Relaxed structures from a DFT study of Na on Cd's site next to interstitial H in CdTe (F-43m)

They can include metastable forms, forms that only their symmetry keeps from distorting, and reference structures, such as a clean host or a free molecule. Many lattices were held, and may come from another functional. Learned potentials proposed many of the starting structures, and made any amorphous part.

A supercell with the defect (107 Cd, 1 H, 1 Na and 108 Te atoms), relaxed in r2SCAN:
217
Lattice="0 0 19.6721 0 19.6724 0 -19.6724 0 0" pbc="T T T"
Cd -6.561 0.001 -0.001
Cd -9.843 3.278 0.001
Cd -6.573 6.572 0.001
Cd -16.395 9.831 0.001
Cd -9.827 9.844 -0.002
Cd -13.099 13.098 0.003
Cd 0.001 13.112 0
Cd -16.351 3.323 0.209
H -0.828 18.845 0.826
Te -11.488 1.637 1.631
Te -4.928 1.678 1.611
Te -8.206 4.923 1.637
Te -1.647 4.919 1.648
Te -18.036 8.185 1.631
Te -11.46 8.212 1.643
Te -4.92 8.199 1.639
Te -14.748 11.465 1.639
Te -8.191 11.481 1.64
Te -1.634 11.469 1.635
Te -17.993 14.743 1.612
Te -11.473 14.752 1.641
Te -4.915 14.757 1.632
Te -14.752 18.025 1.648
Te -8.203 18.038 1.634
Te -18.05 1.622 1.696
Te -14.682 4.99 1.697
Te -1.787 17.884 1.788
Cd -9.847 0.006 3.274
Cd -16.358 0.051 3.268
Cd -3.344 0.128 3.343
Cd -19.621 3.314 3.268
Cd -13.087 3.277 3.308
Cd -6.568 3.29 3.279
Cd -16.397 6.587 3.308
Cd -9.831 6.566 3.283
Cd -3.28 6.56 3.279
Cd -19.668 9.826 3.275
Cd -13.106 9.841 3.284
Cd -6.552 9.842 3.277
Cd -16.382 13.104 3.281
Cd -9.83 13.12 3.278
Cd -3.267 13.112 3.267
Cd -19.543 16.33 3.342
Cd -13.113 16.392 3.28
Cd -6.561 16.406 3.266
Te -14.724 1.648 4.949
Te -8.201 1.64 4.916
Te -1.612 1.678 4.929
Te -18.024 4.948 4.949
Te -11.458 4.93 4.935
Te -4.921 4.92 4.921
Te -14.741 8.214 4.936
Te -8.19 8.205 4.919
Te -1.641 8.2 4.92
Te -18.032 11.471 4.917
Te -11.465 11.481 4.919
Te -4.911 11.486 4.911
Te -14.751 14.751 4.921
Te -8.185 14.761 4.911
Te -1.632 14.757 4.915
Te -11.472 18.032 4.92
Te -4.915 18.04 4.915
Te -17.993 18.061 4.929
Cd -6.561 0.008 6.56
Cd 0 0 6.559
Cd -16.388 3.285 6.562
Cd -9.832 3.278 6.567
Cd -3.281 3.29 6.568
Cd -13.112 6.56 6.568
Cd -6.559 6.561 6.558
Cd -0.005 6.574 6.575
Cd -16.395 9.84 6.568
Cd -9.833 9.838 6.56
Cd -3.28 9.842 6.552
Cd -19.665 13.112 6.56
Cd -13.111 13.113 6.558
Cd -6.553 13.119 6.553
Cd -16.383 16.392 6.568
Cd -9.829 16.394 6.551
Cd -3.268 16.405 6.56
Cd -13.098 19.669 6.574
Te -18.031 1.641 8.198
Te -11.474 1.647 8.212
Te -4.916 1.64 8.201
Te -14.751 4.922 8.206
Te -8.198 4.924 8.199
Te -1.638 4.923 8.207
Te -18.026 8.198 8.212
Te -11.47 8.2 8.202
Te -4.919 8.205 8.192
Te -14.747 11.473 8.199
Te -8.191 11.48 8.192
Te -1.641 11.481 8.191
Te -18.032 14.755 8.201
Te -11.466 14.753 8.191
Te -4.912 14.761 8.186
Te -14.748 18.034 8.207
Te -8.191 18.032 8.191
Te -1.634 18.038 8.203
Cd -16.396 -0.001 9.84
Cd -9.827 0.001 9.827
Cd -3.275 0.005 9.846
Cd -6.567 3.278 9.833
Cd -0.002 3.277 9.841
Cd -9.841 6.554 9.843
Cd -3.284 6.565 9.833
Cd -13.117 9.83 9.842
Cd -6.56 9.838 9.835
Cd -0.001 9.845 9.827
Cd -16.395 13.105 9.832
Cd -9.833 13.113 9.834
Cd -3.28 13.121 9.831
Cd -19.668 16.397 9.846
Cd -13.106 16.388 9.831
Cd -6.552 16.394 9.83
Cd -13.127 3.277 9.85
Cd -16.396 6.546 9.851
Te -14.774 1.645 11.492
Te -8.211 1.646 11.475
Te -1.63 1.635 11.488
Te -18.027 4.898 11.492
Te -11.482 4.917 11.483
Te -4.934 4.929 11.46
Te -14.755 8.19 11.483
Te -8.2 8.199 11.473
Te -1.644 8.211 11.462
Te -18.026 11.461 11.474
Te -11.471 11.471 11.472
Te -4.919 11.481 11.468
Te -14.741 14.737 11.458
Te -8.191 14.753 11.467
Te -1.641 14.752 11.473
Te -18.036 18.041 11.487
Te -11.46 18.029 11.46
Te -4.92 18.032 11.473
Cd -13.084 0.019 13.083
Cd -9.852 3.277 13.127
Cd -3.306 3.274 13.087
Cd -13.128 6.545 13.127
Cd -19.653 6.588 13.084
Cd -6.567 6.559 13.114
Cd -16.395 9.822 13.126
Cd -9.842 9.83 13.118
Cd -3.284 9.84 13.107
Cd -13.112 13.104 13.112
Cd -6.559 13.114 13.112
Cd -0.003 13.099 13.098
Cd -16.396 16.365 13.085
Cd -9.832 16.389 13.107
Cd -3.281 16.393 13.112
Cd -6.574 19.67 13.1
Cd -19.664 0.007 13.153
Cd -16.43 3.244 13.171
Te -4.945 1.647 14.727
Te -1.694 4.987 14.685
Te -4.934 8.212 14.743
Te -8.198 11.473 14.749
Te -1.638 11.466 14.749
Te -18.023 14.724 14.724
Te -11.458 14.738 14.742
Te -14.682 17.976 14.683
Te -8.207 18.035 14.749
Te -11.493 1.645 14.774
Te -14.769 4.904 14.768
Te -8.205 4.92 14.752
Te -18.027 8.18 14.774
Te -11.483 8.189 14.755
Te -14.751 11.467 14.751
Te -4.921 14.751 14.753
Te -1.647 18.023 14.753
Te -18.052 1.618 14.853
Cd -9.843 0 16.395
Cd -3.265 0.05 16.361
Cd -13.173 3.244 16.427
Cd -6.561 3.283 16.388
Cd -0.208 3.318 16.353
Cd -16.43 6.5 16.428
Cd -9.851 6.545 16.395
Cd -3.305 6.585 16.397
Cd -13.127 9.821 16.394
Cd -6.568 9.839 16.394
Cd -0.001 9.832 16.395
Cd -16.388 13.111 16.388
Cd -9.833 13.105 16.395
Cd -3.281 13.105 16.382
Cd -19.621 16.404 16.358
Cd -13.087 16.365 16.397
Cd -6.569 16.392 16.382
Cd -16.35 19.463 16.351
Te -8.199 1.642 18.031
Te -11.493 4.898 18.027
Te -4.945 4.945 18.024
Te -14.774 8.18 18.027
Te -8.211 8.197 18.025
Te -1.629 8.184 18.036
Te -18.03 11.474 18.031
Te -11.474 11.46 18.025
Te -4.916 11.471 18.032
Te -14.724 14.724 18.024
Te -1.611 14.743 17.994
Te -8.201 14.756 18.032
Te -11.489 18.042 18.036
Te -4.929 18.061 17.995
Te -14.853 1.62 18.053
Te -1.69 1.616 18.055
Te -18.052 4.82 18.053
Te -18.051 17.977 18.051
Na -18.431 1.238 18.435
Cd -3.344 16.329 19.543
Cd -3.264 3.311 19.621
Cd -16.358 16.405 19.621
Cd -13.154 0.009 19.664
Cd -19.664 6.519 19.664
Cd -13.085 6.589 19.652
Cd -3.275 9.827 19.667
Cd -6.561 13.112 19.664
Cd -9.848 16.398 19.667
